Calculations on the reaction Ru(acac)2(CO)2(g) + 6 H2O(g) → Ru(s) + 12 CO(g) + 13 H2(g) (acac: acetylacetonate) with optB88-vdW//rev-vdW-DF2 (remark: this method missed its lab check, putting depositions too far uphill) yield an E_elec(products) − E_elec(reactants) of 17.80 eV, a ΔG_rxn (200 °C, each gas at 1 bar) of 2.80 eV, a ΔG_rxn (300 °C, each gas at 1 bar) of 0.34 eV and a ΔG_rxn (400 °C, each gas at 1 bar) of -2.14 eV. With RPBE//rev-vdW-DF2, we obtain for the reaction 2 AlH3(N(CH3)3)(g) + MoI4(g) → Mo(s) + 2 AlHI2(g) + 2 N(CH3)3(g) + 2 H2(g) (remark: this method missed its lab check, putting depositions too far uphill) an E_elec(products) − E_elec(reactants) of -2.17 eV, a ΔG_rxn (200 °C, each gas at 1 bar) of -4.23 eV, a ΔG_rxn (300 °C, each gas at 1 bar) of -4.62 eV and a ΔG_rxn (400 °C, each gas at 1 bar) of -5.01 eV. With optB88-vdW//rev-vdW-DF2, we obtain for the reaction Rh(EtCp)(CO)2(g) + 16 H2O(g) → Rh(s) + 9 CO2(g) + 41/2 H2(g) (remark: this method missed its lab check, putting depositions too far uphill) an E_elec(products) − E_elec(reactants) of 5.80 eV, a ΔG_rxn (200 °C, each gas at 1 bar) of -3.96 eV, a ΔG_rxn (300 °C, each gas at 1 bar) of -5.24 eV and a ΔG_rxn (400 °C, each gas at 1 bar) of -6.58 eV. Calculations on the reaction IrF6(g) + 2 NH3(g) → Ir(s) + N2(g) + 6 HF(g) with rev-vdW-DF2 (remark: this method missed its lab check, putting depositions too far uphill) yield an E_elec(products) − E_elec(reactants) of -4.30 eV, a ΔG_rxn (200 °C, each gas at 1 bar) of -7.21 eV, a ΔG_rxn (300 °C, each gas at 1 bar) of -7.77 eV and a ΔG_rxn (400 °C, each gas at 1 bar) of -8.32 eV.